DFT results

α-quartz SiO₂(101̄0) with 7.6 vicinal silanols per nm², etch step (*O)3SiF + H2O(g) → (*O)2SiF(OH) + *OH (H2O breaking the Si-O back bond), 1.31 nm² cell by transition-state theory on HSE06-D3(BJ)//r2SCAN+rVV10 with a ωB97M-V cluster correction (remark: r2SCAN+rVV10 missed its lab check on barriers) → common logarithm of the rate in s⁻¹ per empty site for crossing the barrier from the gas at 1 Torr and 250 °C -7.5, common logarithm of the rate in s⁻¹ per empty site for crossing the barrier from the gas at 1 Torr and 600 °C -3.8, log₁₀[k(25 °C)/s⁻¹] for reaction from the adsorbed complex -15.1, log₁₀[k(250 °C)/s⁻¹] for reaction from the adsorbed complex -3.5, log₁₀[k(600 °C)/s⁻¹] for reaction from the adsorbed complex 2.6